Ir self-diffusion along the coincidence interface of Ir(111) with Ti-terminated TiN(111), 16:13 lattice match, 13.9° rotation, strains of 0.8% and 0.8% in TiN by RPBE (remark: the same calculation in r2SCAN missed its lab check; an idealized interface) -> E_m(Ir_i) along [-101], self-interstitial 2.42 eV, E_m(Ir_i) along [1-21], self-interstitial 2.42 eV